Calculated properties

1. non-crystalline Ga2O3, Ga atom (bonded to 4 O; 2.46 Å from the defect) at interstitial H (charge +1; as a hydroxyl; nearest metals Ga at 2.4 Å, Ga at 2.5 Å, Ga at 2.8 Å, Ga at 3.3 Å and Ga at 3.3 Å): r2SCAN meta-GGA (remark: such values missed their lab check; a learned potential made the glass; includes a lasting rearrangement of the glass) ⁷¹Ga C_Q -27.5 MHz, electric field gradient asymmetry parameter 0.12
2. TiNF3* dissociation into TiF3* and N* on the N/Ti-terminated TiN(100) surface: harmonic transition-state theory on RPBE//rev-vdW-DF2 (remark: the saddle has no imaginary mode on a rigid slab) log10(k1/s⁻¹), forward step, T = 200 °C -13.7, log10(k1/s⁻¹), forward step, T = 300 °C -8.8, log10(k1/s⁻¹), forward step, T = 400 °C -5.3, log10 of the backward rate constant in site⁻¹ s⁻¹ at 300 °C and unit coverages 13.1
3. F_O in a-InGaZnO4 (cooling rate 270 K/ps), mean over 3 sites with 1 In + 1 Ga + 1 Zn around the defect's anion, Fermi level at the conduction band minimum, against ½F2 and ½O2: HSE06 hybrid DFT (remark: a learned potential made the glass; not checked against measurements; some of its traps are shallow in r2SCAN, and may ionise in a larger cell) formation energy of the defect in the -1 charge state 0.98 eV
4. B4 zinc(II) oxide, pair made of a missing O atom and a missing O atom, total magnetic moment 1 μB for q = +3 and 0 μB for q = +2: r2SCAN meta-GGA (remark: one charge is never the lowest (negative U); the pair isn't bound at some charges; one charge would lose its carrier to a band; from an extrapolated curve; such values missed their lab check) lattice relaxation energy in charge state +3, starting from the relaxed structure of charge state +2 0.67 eV, HR factor, q = +3, starting at the q = +2 geometry 46
5. pristine Ru(0001), reaction AlMe3 → C3H8Al* + H* (by C-H scission; AlMe3 = trimethylaluminium) at a full inhibitor layer of butanethiol (bound by BuSH → C4H9S* + ½ H2; 5.7 per nm²), less one molecule per cell,, lateral cell area 1.57 nm², under 10 Pa of gas: transition-state theory on rev-vdW-DF2//r2SCAN+rVV10 (remark: not checked against measurements; from a constrained structure, not a true saddle; other bonds change too; the top may be a constrained point on the way into the layer; with estimated vibrations) lg(k_rev/s⁻¹), T = 250 °C -0.9
6. the gas-phase dissociation BH(OEt)⁻ → BH + OEt⁻: ωB97M-V//ωB97X-D3(BJ) (remark: not checked against measurements) reaction energy for dissociation at 0 K 3.59 eV
7. L12 Pt3Zr in Pm-3m, r2SCAN-relaxed structure: r2SCAN+SOC + Boltzmann transport with a constant relaxation time (remark: the same calculation in r2SCAN missed its lab check on Hall coefficients for a constant mean free path; the mean Hall coefficient's sign depends on the scattering that is assumed) initial slope dρ_H/dB of the ordinary Hall resistivity at 295 K (negative if electron-like) 28.2 ×10⁻¹⁰ m³/C
8. gas-phase ion-pair formation e⁻ + NMe2Pr → nPr⁺ (rearranged) + NMe2⁻ + e⁻, parent molecule: N,N-dimethylpropylamine: ωB97M-V//ωB97X-D3(BJ) (remark: not checked against measurements) reaction threshold energy from thermochemistry at 0 K 9.89 eV
9. Cu_5 on single-layer WSe2, without surface reaction: DFT (PBEsol) (remark: the same calculation in r2SCAN+rVV10 missed its lab check; the flat form isn't level) energy of the heaped or upright form less the flat-lying form 0.00 eV
10. amorphous In-Ga-Zn oxide (In:Ga:Zn = 2:3:1), O atom (bonded to 2 In and 1 Ga; 3.43 Å from the defect) at interstitial H (charge -1; as a hydroxyl; nearest metals Zn at 2.5 Å, Ga at 2.6 Å, In at 2.8 Å, In at 2.9 Å and In at 3.0 Å): r2SCAN meta-GGA (remark: such values missed their lab check; a learned potential made the glass; metals trap two of the electrons, and in HSE06 such forms are almost never as stable as charge +1; includes a lasting rearrangement of the glass) NQCC C_Q for ¹⁷O 4.91 MHz, electric field gradient asymmetry parameter 0.65
11. amorphous In-Ga-Zn-O (In:Ga:Zn = 3:1:1), Zn atom (with a share of the trapped electrons; neighbours O at 1.97, 1.98 and 2.12 Å; nearest metal Ga at 2.33 Å; 3.91 Å from the defect) at interstitial H (charge -1; as a hydroxyl; nearest metals In at 2.6 Å, In at 2.6 Å, In at 3.2 Å, Ga at 3.3 Å and Zn at 3.7 Å): HSE06 ΔSCF on r2SCAN geometries (remark: not checked against measurements; a learned potential made the glass; metals trap two of the electrons, and in HSE06 such forms are almost never as stable as charge +1; without the cell's charged background, about 0.2 eV higher per unit of positive charge) Zn 2p core-level shift (CLS) from the mean Zn binding energy in the pristine film -0.18 eV
12. O vacancy with one extra N atom near the interface between (001)-oriented bixbyite In2O3 and an amorphous Al2O3 overlayer, 2.4 Å away from interface 1, within the bixbyite In2O3: r2SCAN meta-GGA (remark: one site in one model; a metastable level in HSE06; the same calculation in HSE06 missed its lab check) +3/+2 ionization level above the VBM of bixbyite In2O3 0.84 eV, +2/+1 ionization level above the VBM of bixbyite In2O3 0.93 eV, +1/0 ionization level above the VBM of bixbyite In2O3 0.42 eV